Calculated properties

r²SCAN gives Ag$_2$MgSiSeS$_3$ [Cm] (temperature: 600, phases: crystal) a V$_{cryst}$ (AIMD, 600 K) of 22.86 A^3/atom.
r2SCAN+rVV10 gives Ag$_2$GaBS$_4$ [I-4] (temperature: 600, phases: crystal) a V$_{cryst}$ (AIMD, 600 K) of 18.82 A^3/atom.